Computed values

transition-state theory on ωB97M-V//r²SCAN+rVV10 run on a-SiO2 slab with 4.1 surface OH per nm², bis(tert-butylimido)bis(dimethylamido)molybdenum adsorbed on a full inhibitor layer of trimethoxy(propyl)silane (bound by Si(nPr)(OMe)3 + H* → SiC5H13O2* + CH4O; 2.8 per nm²), less one molecule per cell,, supercell area of 1.45 nm² (remark: not checked against measurements; one patch of a glass that a learned potential made; the slab has a lower form; with estimated vibrations) finished: Arrhenius activation energy of molecular desorption (250 °C) = 0.98 eV, log10 of the rate constant of molecular desorption in s⁻¹ (150 °C) = 8.1, log10 of the rate constant of molecular desorption in s⁻¹ (250 °C) = 10.3, log10 of the rate constant of molecular desorption in s⁻¹ (350 °C) = 11.8
transition-state theory on rev-vdW-DF2//r²SCAN+rVV10 run on amorphous Si3N4 with 4.3 NH2 and 4.3 NH per nm², pyrrole adsorbed, 1.16 nm² cell (remark: not checked against measurements; one patch of a glass that a learned potential made; the slab has a lower form) finished: Arrhenius activation energy of molecular desorption (250 °C) = 0.61 eV, log10 of the rate constant of molecular desorption in s⁻¹ (150 °C) = 8.8, log10 of the rate constant of molecular desorption in s⁻¹ (250 °C) = 10.3, log10 of the rate constant of molecular desorption in s⁻¹ (350 °C) = 11.2, log10 of the rate constant of molecular desorption in s⁻¹ (450 °C) = 11.9
transition-state theory on rev-vdW-DF2//r²SCAN+rVV10 run on bare (0001) face of ruthenium, bis(ethylcyclopentadienyl)ruthenium adsorbed on a full inhibitor layer of pentanenitrile (bound by BuCN → C5H8N* + ½ H2; 2.5 per nm²), supercell area of 1.57 nm² (remark: not checked against measurements; with estimated vibrations) finished: Arrhenius activation energy of molecular desorption (250 °C) = 0.66 eV, log10 of the rate constant of molecular desorption in s⁻¹ (150 °C) = 10.4, log10 of the rate constant of molecular desorption in s⁻¹ (250 °C) = 11.9, log10 of the rate constant of molecular desorption in s⁻¹ (350 °C) = 12.9
transition-state theory on optB88-vdW//r²SCAN+rVV10 run on bare W(110), (diisopropylamino)silane adsorbed on a full inhibitor layer of butanethiol (bound by BuSH → C4H9* + S* + ½ H2; 2.7 per nm²), 1.48 nm² cell (remark: not checked against measurements; the inhibitors move aside, over an unknown barrier; with estimated vibrations) finished: Arrhenius activation energy of molecular desorption (250 °C) = 1.45 eV, log10 of the rate constant of molecular desorption in s⁻¹ (150 °C) = 1.5, log10 of the rate constant of molecular desorption in s⁻¹ (250 °C) = 4.8, log10 of the rate constant of molecular desorption in s⁻¹ (350 °C) = 7.0
transition-state theory on r²SCAN+rVV10 run on amorphous HfO2 with 6.7 OH per nm², MoCl5 adsorbed on a full inhibitor layer of aniline (bound by aniline + OH* → C6H6N* + H2O; 4.2 per nm²), less one molecule per cell,, 1.19 nm² cell (remark: not checked against measurements; one patch of a glass that a learned potential made; with estimated vibrations) finished: Arrhenius activation energy of molecular desorption (400 °C) = 1.83 eV, log10 of the prefactor of molecular desorption in s⁻¹ (400 °C) = 19.4, log10 of the rate constant of molecular desorption in s⁻¹ (250 °C) = 1.8, log10 of the rate constant of molecular desorption in s⁻¹ (400 °C) = 5.7, log10 of the rate constant of molecular desorption in s⁻¹ (550 °C) = 8.2
transition-state theory on ωB97M-V//r²SCAN+rVV10 run on a-Al2O3 slab with 7.2 surface OH per nm², MoO2Cl2 adsorbed on a full inhibitor layer of iodoethane (bound by EtI + H* → C2H5* + HI; 4.5 per nm²), less one molecule per cell,, supercell area of 1.11 nm² (remark: not checked against measurements; one patch of a glass that a learned potential made; the slab has a lower form; with estimated vibrations) finished: Arrhenius activation energy of molecular desorption (400 °C) = 1.21 eV, log10 of the rate constant of molecular desorption in s⁻¹ (250 °C) = 6.2, log10 of the rate constant of molecular desorption in s⁻¹ (400 °C) = 8.8, log10 of the rate constant of molecular desorption in s⁻¹ (550 °C) = 10.4
transition-state theory on optB88-vdW//r²SCAN+rVV10 run on bare (110) face of molybdenum, MoO2Cl2 adsorbed on a full inhibitor layer of bis(dimethylamino)dimethylsilane (bound by SiMe2(NMe2)2 → SiC6H17N2* + ½ H2; 2.0 per nm²), supercell area of 1.54 nm² (remark: not checked against measurements; the adsorbed precursor is ionized, so this holds only at about one per cell; with estimated vibrations) finished: Arrhenius activation energy of molecular desorption (400 °C) = 1.24 eV, log10 of the rate constant of molecular desorption in s⁻¹ (250 °C) = 4.4, log10 of the rate constant of molecular desorption in s⁻¹ (400 °C) = 7.1, log10 of the rate constant of molecular desorption in s⁻¹ (550 °C) = 8.8